{"formula": "EtSH adsorbed on Si(111), with one OH on each top Si atom", "case": "coverage 0.87 per nm², intact", "xc": "RPBE-D3//r²SCAN+rVV10", "remark": "not checked against measurements; an idealized termination", "adsorbate binding energy E_b (more negative = stronger binding) [eV]": -0.53}
{"formula": "CO adsorbed on Ni-terminated δ-Ni2Si(100) (axes b < a < c) precovered with 5.7 CO per nm²", "case": "1.05 nm² cell", "xc": "rev-vdW-DF2", "remark": "this method missed its lab check on clean surfaces", "adsorption energy ΔE_ads (exothermic negative) [eV]": -1.49, "ΔE_ads relative to the clean surface (positive = weaker adsorption) [eV]": 0.35}
{"formula": "W(NtBu)2(NMe2)2 adsorbed on Ge(100)-(2×1), with one Cl on each dimer atom", "case": "coverage 0.39 per nm², intact", "xc": "HSE06-D3//r²SCAN+rVV10", "remark": "not checked against measurements; the gap nearly closes, so it's sensitive to the cell and method", "adsorbate binding energy E_b (more negative = stronger binding) [eV]": -0.65}
{"formula": "MoO2 adsorbed on Si-terminated Mo3Si(110) precovered with 11.8 O per nm²", "case": "1.35 nm² cell", "xc": "rev-vdW-DF2", "remark": "this method missed its lab check on clean surfaces; the surface itself rearranges; the layer rearranges into a higher form than its reference, and a lower one may exist; the layer has a lower arrangement that the search missed", "adsorption energy ΔE_ads (exothermic negative) [eV]": -5.27, "ΔE_ads relative to the clean surface (positive = weaker adsorption) [eV]": 0.56}
{"formula": "EtOH adsorbed on β-Si3N4(0001) with 6.0 Cl and 6.0 NH per nm²", "case": "coverage 0.67 per nm², intact", "xc": "ωB97M-V//r²SCAN+rVV10", "remark": "not checked against measurements; at best metastable, as a reacted form is lower in r2SCAN+rVV10", "adsorbate binding energy E_b (more negative = stronger binding) [eV]": -0.29}
{"formula": "O3 adsorbate on Ru(10-15) predosed with 1.2 dmpd per square nanometre", "case": "1.69 nm² cell, dmpd: 2,4-dimethylpentadienyl", "xc": "RPBE//rev-vdW-DF2", "remark": "the same calculation in rev-vdW-DF2 missed its lab check on clean surfaces; an adsorbed state may be short-lived; it may split as it lands", "adsorption energy ΔE_ads (exothermic negative) [eV]": -3.35}
{"formula": "WCl5/Si0.5Ge0.5(100)-p(2×2), bare surface, buckled dimers", "case": "coverage 0.82 per nm², intact", "xc": "HSE06-D3//r²SCAN+rVV10", "remark": "the same calculation in r2SCAN+rVV10 missed its lab check; distant slab atoms move, so it may depend on the cell's size; one random arrangement of the alloy; at best metastable, as a reacted form is lower in r2SCAN+rVV10", "adsorbate binding energy E_b (more negative = stronger binding) [eV]": -2.84}
{"formula": "NF3 adsorbed at a hydroxylated wurtzite ZnO(0001) surface bearing 5.6 OH in bridging sites per nm²", "case": "coverage 0.92 per nm², intact", "xc": "RPBE-D3//r²SCAN+rVV10", "remark": "not checked against measurements; the slab has an unscreened polarization field; at best metastable, as a reacted form is lower in r2SCAN+rVV10", "adsorbate binding energy E_b (more negative = stronger binding) [eV]": -0.15}